DFT results

Calculations on Ca4RuZn [C2/c] with r2SCAN yield a number of electrons in occupied 4d states per Ru atom of 8.3, an EF-referenced center of mass of the occupied Ru 4d partial DOS of -1.12 eV, a number of electrons in occupied 3d states per Zn atom of 10 and an EF-referenced center of mass of the occupied Zn 3d partial DOS of -7.33 eV.